First-principles data

## P21/c-phase Hf0.5Zr0.5O2 with 6.25% of cation sites Ga, 6.25% of cation sites Sc and 3.12% of O sites vacant to compensate charge, σ = 0, single SQS configuration, Hf14Zr14Ga2Sc2O62
LDA results
remark: not checked against measurements
⟨ε_∞⟩: 5.05

## first intermediate in the aqueous cleavage of the In-O bond of In(OH)2(H2O)-OZn(OH)(H2O)2 (a cluster model of an oxide of In, Ga, Zn or Sn, such as IGZO or ITO) by oxalic acid, 3 further explicit waters, etchant at 1 mol/L, a path on which the metal first binds the new group; at this point: with the bond whole and a new group other than water on the metal
ωB97M-V/SMD//B3LYP-D4 results
Wiberg bond index (WBI) for the In-O bond to the departing group: 0.40
IAO charge on the central In atom: 1.53 e
IAO charge q(O) of the leaving atom: -1.01 e

## monoclinic hafnium oxide in #14, defect pair of interstitial fluorine and interstitial hydrogen, charge -1, spin 1/2, about C1 symmetry, nucleus: Hf with 7 O at 2.04 to 2.25 Å, 3.52 Å from the atom with the most spin
DD-PBE0 on HSE06 geometries results
remark: hardly checked against measurements for such a metal; this charge is never the stable one; the orbital term is left out, and may be large; the isotropic part lacks core polarization
isotropic component of the ¹⁷⁷Hf hyperfine tensor: 12.1 MHz
axial part (A∥ − A_iso)/2 of the ¹⁷⁷Hf hyperfine tensor: -0.41 MHz

## antipolar Pbca HfO2 doped with 50 cat.% Zr that successively fills adjacent cation planes perpendicular to the b axis of the polar phase, no applied stress or strain, modeled with a Hf16Zr16O64 cell
PBEsol results
remark: not checked against measurements
energy relative to the polar orthorhombic Pca2_1 phase: -13.8 meV per formula unit

## interstitial F in amorphous In-Ga-Zn oxide (In:Ga:Zn = 1:3:6), at a site where it rests at charge -1 as a fluoride ion, with F bonded to Ga at 1.91 Å, Ga at 2.02 Å, Fermi level at the conduction band minimum, against ½F2
r²SCAN results
remark: a learned potential made the glass; not checked against measurements; one site in one model
ΔE_f (charge -1): -3.40 eV

## SiO2(101) (α-cristobalite, 4.9 NH2/nm²), band of the twist of NH2 bonded to Hf and Si (mixed with the wag of NH2 bonded to Hf and Si; the lower in wavenumber of 2 such; one mode per cell) at the reacting site after the step N-H* + HfCl4 → N-HfCl3* + HCl, cell area 1.6 nm²
r2SCAN+rVV10 results
remark: such values missed their lab check in r2SCAN+rVV10; one of several forms of this termination; the product may have lower forms
vibrational frequency in the harmonic approximation: 980 cm^-1
harmonic frequency ω of the deuterated analog (D for H): 774 cm^-1

## reaction CoCp2* → Co(cyclo[CCHCHCHCH])(Cp)* + H* on Al/Co-terminated CoAl(110)
harmonic transition-state theory on RPBE//rev-vdW-DF2 results
remark: the program warned about an electronic state; the reactant is unbound in this method, so this means little
log10(k_f/s⁻¹) at 200 °C: 12.6
log10(k_f/s⁻¹) at 300 °C: 12.8
log10(k_f/s⁻¹) at 400 °C: 12.9

## an isolated pair of neutral Cl and Au atoms, lowest electronic state found, classical scattering by the repulsive part of the potential, by centre-of-mass energy
scalar-relativistic Hartree-Fock results
remark: not checked against measurements
momentum transfer cross-section σ_mt at a collision energy of 100 eV: 4.23 Å²
momentum transfer cross-section σ_mt at a collision energy of 300 eV: 2.66 Å²
momentum transfer cross-section σ_mt at a collision energy of 1000 eV: 1.46 Å²
momentum transfer cross-section σ_mt at a collision energy of 3000 eV: 0.749 Å²

## interstitial oxygen impurity at the Σ17 asymmetric grain boundary (1 -5 5)/(-7 -1 1) in body-centred cubic molybdenum, misorientation angle 61.9°, site no. 13 of 60 in order of increasing energy from a machine-learning potential, 0.71 solutes per nm²
PBEsol + Landauer transport results
remark: the same calculation in r2SCAN missed its lab check on pure metals' clean boundaries
segregation-induced change in GB specific resistance: 0.051 fΩ m²
AR: 0.950 fΩ m²
average reflection probability R for electrons incident from the (1 -5 5) grain: 53.0 %
average reflection probability R for electrons incident from the (-7 -1 1) grain: 55.3 %
Landauer conductance per unit cross-sectional area: 0.5701 ×10¹⁵ S/m²

## a-Al2O3 (7.2 OH/nm²), reaction O-H* + MoO2Cl2 → O-MoO2Cl* + HCl at a full inhibitor layer of butylamine (bound by BuNH2 + OH* → C4H10N* + H2O; 3.6 per nm²), less one molecule per cell,, 1.11 nm² supercell
HSE06-D3(BJ)//r2SCAN+rVV10 results
remark: not checked against measurements; an unconfirmed saddle; one patch of a glass that a learned potential made; the slab has a lower form
apparent activation energy relative to the separated reactants: -0.70 eV
activation barrier relative to the adsorbed state: 0.63 eV

## In-Ga-O in the amorphous phase (In:Ga at. ratio 2:1), In atom (bonded to 6 O; 3.93 Å from the defect) at interstitial H (charge +1; as a hydroxyl; nearest metals Ga at 2.5 Å, Ga at 2.6 Å, Ga at 2.6 Å, In at 2.8 Å and In at 2.9 Å)
HSE06 on r2SCAN geometries results
remark: such values missed their lab check, which had only other elements; a learned potential made the glass
indium-115 quadrupolar coupling C_Q: -230 MHz

## rhodium silicide in #62, interstitial oxygen (O_i) diffusion
r2SCAN+rVV10 on rescaled r2SCAN geometries results
remark: not checked against measurements
3D migration energy barrier E_m without zero-point correction: 1.46 eV
activation energy for three-dimensional migration including r2SCAN zero-point energy: 1.43 eV

## an adlayer of atomic Cl on N/Ti-terminated TiN(100), 1.07 nm² cell
r2SCAN+rVV10//rev-vdW-DF2 results
remark: not checked against measurements; a forced packing, past saturation
integral formation energy per adsorbate at 13.0 nm⁻², referred to gaseous Cl2: -1.47 eV
integral formation energy per adsorbate at 14.9 nm⁻², referred to gaseous Cl2: -0.86 eV

## S at a Σ = 13 (431)[-111] symmetric tilt GB in face-centred cubic Cu, 1 solute atom per 0.98 nm²
PBEsol results
remark: the same calculation in r2SCAN missed its lab check
E_seg at the most favorable segregation site, relative to a substitutional site in bulk Cu (negative if bound): -1.01 eV

## the gas-phase reaction Ga(CH2Ph)Cl2 → GaCl2 + CH2Ph
PBE0-D3(BJ) results
length of the Ga-C bond to the dissociating ligand before dissociation: 1.951 Å
total WMBO to the leaving ligand: 0.83
relaxed force constant of the cleaved bond, before cleavage: 229 N/m
atoms-in-molecules (AIM) charge on the leaving ligand in the reactant: -0.30 e
vertical bond dissociation energy, electronic energy only: 306 kJ/mol

## clean Si(100)-p(2×2) with buckled dimers, Mo atom (bonded to 6 C) of intact adsorbed Mo(CO)6, surface coverage 0.85 nm⁻²
r2SCAN+rVV10 results
remark: at best metastable, as a reacted form is lower
shortest Mo-C bond distance: 1.94 Å
maximum bond distance r_max(Mo–C): 2.16 Å
vertical distance above the highest heavy atom of the adsorbate-free surface: 3.0 Å

## gaseous HfCl2I, name: dichloroiodohafnium
ωB97X-D3(BJ) results
Hf partial atomic charge (Hirshfeld): 0.50 e
Hirshfeld (stockholder) charge of each Cl atom: -0.19 e
I partial atomic charge (Hirshfeld): -0.13 e
Hirshfeld spin population ρ_spin(Hf): 0.95
integrated spin density on each Cl atom (Hirshfeld partitioning): 0.02
Hirshfeld spin population ρ_spin(I): 0.02

## nickel monoaluminide in #221, anti-site disordering, degree of long-range order η = 0.51, 1 for perfect order, 0 for a random alloy, no lattice vibrations, isotropic average
r2SCAN + Kubo-Greenwood on PBEsol geometries results
remark: not checked against measurements; a cell changed shape, which a film might not allow
ρ_0: 73.4 μΩ-cm

## MoO2Cl2* → MoOCl2* + O* on the Si-terminated (10-11) surface of hexagonal MoSi2
harmonic transition-state theory on rev-vdW-DF2 results
remark: this method missed its lab check on barriers; the barrier may be too low, as DFT didn't follow the whole path
log10(k_f/s⁻¹) at 200 °C: 1.2
log10(k_f/s⁻¹) at 300 °C: 3.2
log10(k_f/s⁻¹) at 400 °C: 4.6
log10 k_b (s⁻¹ per site, unit coverages) at 300 °C: -0.8
log10 of the reactive uptake coefficient per gas-surface collision at T = 300 °C: 0.0

## bimolecular surface reaction of AlH3Br and WBr4 adsorbates to WHBr4 and AlH2Br adsorbates on the (110) face of tungsten
harmonic transition-state theory on rev-vdW-DF2 results
remark: this method missed its lab check on barriers; the path may rise further; only an estimate, as no saddle converged; a reactant or product has no intact minimum
log10 of the forward rate constant in s⁻¹ at 200 °C, per site at unit coverages: 5.5
log10 of the forward rate constant in s⁻¹ at 300 °C, per site at unit coverages: 6.7
log10 of the forward rate constant in s⁻¹ at 400 °C, per site at unit coverages: 7.5

## EtCOOH adsorbed on bare Rh(111), molecular adsorption, coverage 1.01 nm⁻²
rev-vdW-DF2 results
remark: the same calculation in r2SCAN+rVV10 missed its lab check
adsorption energy (negative if bound): -0.87 eV

## 6.25 cat.% Al + 3.12 cat.% Si co-doped tetragonal HfO2 (P42/nmc) with compensating O vacancies on 1.56% of O sites, σ = 0, single SQS configuration, Hf29Al2SiO63
r2SCAN+rVV10 results
remark: this method missed its lab check; the tetragonal cell is distorted, and is tetragonal only on average
mean static dielectric constant at fixed strain: 28.5
minimum principal static dielectric constant (clamped, constant strain): 18.4
intermediate principal clamped static permittivity ε^S: 30.9
highest principal component of the static clamped-strain permittivity: 36.3

## cubic yttrium oxide, defect pair of a silicon-on-yttrium substitution and interstitial hydrogen, energetically preferred configuration in each charge state
HSE06 results
remark: its two charges lie on unlike sites or axes; not checked against measurements
(0/2+) defect level above the top of the valence band: 3.60 eV
dε(+2/0)/dP, referenced to the VBM: 32 meV/GPa
pressure derivative of the (+2/0) level depth below the conduction-band minimum: -3 meV/GPa

## a-In-Ga-Zn-O (In:Ga:Zn = 1:2:1) containing an H_i defect, q = +1, hydroxyl, r(O–Ga) = 1.83 Å, r(O–In) = 2.18 Å, r(H···O) = 1.48 Å for the next-nearest O
r²SCAN results
remark: a learned potential made the glass; this method's wavenumbers just missed their lab check
O-H stretching vibration wavenumber without anharmonic correction: 2630 cm^-1
O-H bond length: 1.021 Å
Bader charge of H: 0.63 e

## wurtzite gallium nitride, nitrogen on the gallium site, charge +2, atom: N with 3 Ga at 1.86 to 1.88 Å, 2.7 Å from the defect
HSE06 ΔSCF on r2SCAN geometries results
remark: such values missed their lab check
N 1s XPS chemical shift relative to the defect-free host: -0.82 eV

## amorphous InGaZnO4 generated with a cooling rate of 3 K/ps, hydroxyl's O at interstitial H (charge +1)
r2SCAN with half a core hole results
remark: such values missed their lab check; a learned potential made the glass; most sites include a lasting rearrangement of the glass
O K-edge XAS onset energy averaged over 15 sites (at a cross section of 0.25 Mb, broadened by 1 eV, aligned to the experimental ZnO peak): 533.41 eV
minimum O K-edge absorption onset over 15 sites (cross-section threshold 0.25 Mb, 1 eV broadening, calibrated to the measured ZnO peak): 532.64 eV
15-site maximum of the O K-shell photoabsorption threshold E_th (0.25 Mb crossing, 1 eV smearing, calibrated to the experimental ZnO peak position): 534.13 eV
spread (1 s.d.) of the X-ray absorption onset at the oxygen K edge among 15 sites: 0.40 eV
centroid of the O K-edge X-ray absorption spectrum between 528 and 548 eV, broadened by 1 eV, aligned to the experimental peak of ZnO and averaged over 15 sites: 540.04 eV
normalized first moment of the O K-edge XAS over 528–548 eV (1 eV broadening, energy axis aligned to the experimental ZnO peak, lowest of 15 sites): 539.64 eV

## tetragonal (P42/nmc) Hf0.5Zr0.5O2:Zn with Zn at a cation-site fraction of 9.38% and compensating V_O at an O-site fraction of 4.69%, σ = 0, single SQS configuration, Zr15Hf14Zn3O61
LDA results
remark: the same calculation in r2SCAN+rVV10 missed its lab check; the tetragonal cell is distorted, and is tetragonal only on average
mean static dielectric constant at fixed strain: 25.5
minimum principal static dielectric constant (clamped, constant strain): 24.7
intermediate principal clamped static permittivity ε^S: 24.7
highest principal component of the static clamped-strain permittivity: 27.2

## amorphous multicomponent oxide with In, Ga and Zn cations in a mole ratio of 4:2:3, In atom (bonded to 5 O; to 6 O without the defect; 2.24 Å from the defect) at an O vacancy (charge +2; the missing O was bonded to 2 In and 2 Zn; nearest metals In at 2.2 Å, Zn at 2.3 Å, Zn at 2.4 Å, In at 2.5 Å and In at 3.4 Å)
r²SCAN results
remark: not checked against measurements; a learned potential made the glass; without the cell's charged background, about 0.2 eV higher per unit of positive charge; with the core hole its sign may differ
initial-state contribution to the In 1s binding energy shift from the average over In atoms in the defect-free film: 0.53 eV
In 1s BE shift (initial state only, same atom, defective minus pristine): 0.50 eV

## the reaction CH3OH* → CH2OH* + H* on Ir(111)
harmonic transition-state theory on RPBE//rev-vdW-DF2 results
log10(k_f/s⁻¹) at 200 °C: 6.5
log10(k_f/s⁻¹) at 300 °C: 7.7
log10(k_f/s⁻¹) at 400 °C: 8.5
log10 k_b (s⁻¹ per site, unit coverages) at 300 °C: 7.5
log10 of the reactive uptake coefficient per gas-surface collision at T = 300 °C: -8.8

## Si–O bond cleavage in Si(OH)3-OSi(OH)3 (a cluster model of SiO2) by H2F3⁻ in aqueous solution, 3 extra explicit H2O, [etchant] = 1 M, associative pathway
PBE0-D3(BJ)/SMD//B3LYP-D4 results
remark: this method missed its lab check
maximum Gibbs energy rise from the reactants or any minimum to a later transition state at 25 °C: 41.7 kJ/mol
log10 of the pseudo-first-order Eyring rate constant per bond in s⁻¹ at 25 °C and 1 mol/L etchant: 5.5

## 4H-SiC (P63mc) doped with tellurium to 3.0×10²¹ cm⁻³ (6.25% of the silicon sites), neutral dopants periodically arranged on quasi-cubic sites (4 C neighbors, C_s symmetry), undoped lattice constants from r2SCAN, SOC omitted
TASK on r2SCAN geometries results
remark: not checked against measurements; its carriers are neither clearly free nor bound
calculated mean energy of the Te p level in the gap (above the valence band edge): 2.34 eV
calculated bottom of the Te p level in the gap (above the valence band edge): 1.57 eV
calculated top of the Te p level in the gap (above the valence band edge): 2.83 eV
electron filling of the tellurium p level in the bandgap: 92 %
share on Te of the Te p level in the gap: 35 %

## a shorted capacitor of tetragonal (P4mm) PbTiO3 (001) between TiN(001) electrodes, 16 cation planes thick, ending in TiO2 below and PbO above, rock-salt TiN strained to fit the film, abrupt single-domain model, polarized toward the top interface
r2SCAN+rVV10 results
remark: the same calculation in HSE06 missed its lab check; the electrode is strained by up to 8.1%; sensitive to the k-mesh; carriers spilled into the film in r2SCAN+rVV10, so barriers and fields reflect a pinned band edge, not the interface
electron Schottky barrier height with polarization pointing away from the interface: -0.05 eV
E_C − E_F at the interface that the polarisation points towards: -0.21 eV
φ_Bp at the interface where P points from the electrode into the film: 2.07 eV
hole barrier height for polarization directed toward the interface: 2.24 eV